Computed values

Task: estimate the r2SCAN result for a (100)-oriented surface of MgPb₂O₃ (space group Pnma).
Answer: surface energy 0.39 J/m²

Task: estimate the r2SCAN result for the (31-1) surface of Y2Zr2N3 (space group C2/m).
Answer: surface energy 1.30 J/m²